| formula | space group | system | theory | atomic volume [Å^3/atom] |
|---|---|---|---|---|
| Cs2H2Te | No. 15 | biaxially strained by -1% in the (010) plane | r2SCAN | 35.3 |